- sodium lithium sulfide NaLiS (P6$_{3}$/mmc, hexagonal): hybrid DFT (HSE06) theoretical VBM–CBM gap 4.23 eV
- Ti$_{3}$W$_{5}$Ir$_{2}$ intermetallic (P4/mmm, tetragonal): DFT (r2SCAN) shear modulus 102 GPa, Young's modulus (Y) 272 GPa
- MnCdCu$_{3}$AsO$_{6}$ (C2, monoclinic): r2SCAN+U net spin moment 0.00 μB/atom
- iron oxide Fe$_{17}$O$_{24}$ (Pm, monoclinic): r2SCAN+U mean atomic volume 10.9 Å³/atom